DFT results

compound; space group; system; functional; result
cubic NbTiPbBaO6 (111) surface; F-43m, #216; -; r²SCAN; γ_surf 1.17 J/m2
Mg2Cr3VO8; R-3m; -; r2SCAN+U; "largest atomic magnetic moment 2.43 Bohr magnetons; μ_0M_s 0.08 T; energy by which FM order is favored over the best competing order -28 meV per magnetic atom"
LiFeRhSi3; P-3m1; -; r²SCAN; magnetic moment per atom 0.00 μ_B/atom
orthorhombic FeMnO3; Ibca, #73; -; r2SCAN+U; ΔH_f -1.84 eV atom⁻¹
Cr3O5; C2/c; double counting: following, bands: r2scan, kelvin: 600, wavelength: 633; r2SCAN+DMFT at 600 K with no U on the anions; "energy gap of the paramagnetic state in the DFT+DMFT calculation of optical properties 0.0 eV; R(633 nm) from DMFT 20 %; DMFT absorption coefficient at 633 nm 13.4 per μm; DMFT optical conductivity integrated up to 0.5 eV, normalized to the band-structure value 14 %; DMFT-calculated solar-weighted absorptance of the optically smooth metal 77 %; DMFT luminous transmittance of a 10 nm thick metallic film 69 %"
rhombohedral Mn5MgO7F; R3m, #160; -; r2SCAN+U; mean atomic volume 11.4 A^3/atom
cubic Os2ScSb; Fm-3m, #225; -; r²SCAN; "mass per unit volume 14.01 g cm⁻³; cohesive energy of the solid 5.91 eV atom⁻¹; DOS(E_F) 0.011 per eV per atom"
hexagonal W2MgC3; P63/mmc, #194; -; isotropic Eliashberg theory in r2SCAN; T_c (isotropic Migdal–Eliashberg) 14.6 K
orthorhombic AlZnNOF6; Imma, #74; -; HSE06; theoretical E_g^dir 2.39 eV
tetragonal ZnBe2As2; P-421m, #113; -; r2SCANh; magnetic moment per atom 0.00 μ_B/atom
trigonal Y6BaSi3B6O24F2; P3m1, #156; -; r²SCAN; "electron DOS mass 1.04 m₀; DOS effective mass m_d* for holes 24.06 m₀; closest approach in energy of the next band to the lowest conduction band in the vicinity of the CBM 0.29 eV; electron effective mass in the lightest direction 0.84 m₀; effective electron mass m_n* in the direction of largest mass 1.32 m₀; energy of the lowest opposite-spin conduction state above the conduction band minimum 0.00 eV"
hexagonal IrCo3; P63/mmc, #194; -; OFR2; "largest atomic magnetic moment 1.56 Bohr magnetons; μ_0M_s 1.27 T; abs((N_↑ − N_↓)/(N_↑ + N_↓)) at E_F 0.00 %; energy by which FM order is favored over the best competing order 17 meV per magnetic atom"
trigonal SnZrSi2Se6; P-31c, #163; -; HSE06; theoretical bandgap 1.54 eV
monoclinic NiRbO2; C2/m, #12; -; r2SCAN+U; K_0 38 GPa
Sr5Ti8Sn3O24; Pmm2; -; r2SCAN, at 0 K, by one route; spontaneous polarization P_s 112.9 μC/cm2
tetragonal Y2Si3O3N4; P-421m, #113; -; r²SCAN; magnetic moment per atom 0.00 μ_B/atom
orthorhombic NbO2Br; Pnma, #62; -; r2SCAN+rVV10; magnetic moment per atom 0.00 μ_B/atom
HfZrC; C2/m; (201) surface; r²SCAN; γ_surf 1.98 J/m2
rhombohedral YBO3; R-3c, #167; -; r²SCAN; ε_∞ (r2SCAN) 3.18
ZnBe3Se4; P-43m; -; Meep, on r2SCAN with the gap of HSE06; "wire-grid polarizer extinction ratio at 248 nm 8.0 dB; wire-grid polarizer transmittance at 248 nm 58 %"
orthorhombic ScZnCsS3; Pnma, #62; -; r2SCAN+rVV10; magnetic moment per atom 0.00 μ_B/atom
monoclinic In8Te12S3; C2/c, #15; -; r2SCAN+rVV10 with independent particles and HSE06's gap, at long wavelengths; "static birefringence Δn (IPA) 0.096; zero-frequency IPA refractive index n(0) 3.33"
tetragonal Be2SiAs2Te; I-4m2, #119; temperature: 300, mass of: Be, mass: 65.4; Boltzmann equation in r2SCAN+rVV10, with Be's mass set to 65.4; "orientation-averaged phonon thermal conductivity at room temperature from the Boltzmann transport equation using r²SCAN and a modified mass for one element 31.60 W/mK; phonon thermal conductivity κ_ph in the highest-κ direction at room temperature, from the Boltzmann equation with r2SCAN and a modified mass for one element 36.97 W/mK; κ_lat along the lowest-conductivity axis (T = 300 K, BTE, r²SCAN, mass of one atomic species changed) 20.86 W/mK; lattice thermal conductivity anisotropy κ_max/κ_min at room temperature with one element's mass changed (BTE, r2SCAN) 1.77; direction-averaged κ_L at room temperature without isotope scattering (r2SCAN phonon BTE, modified atomic mass for one element) 32.77 W/mK; mean fractional linewidth ⟨Γ/ω⟩ at room temperature from the phonon BTE (r2SCAN, one element assigned a different mass) 0.32 %"
cubic Zr2H; Pn-3m, #224; -; PBEsol; ΔH_f -0.30 eV atom⁻¹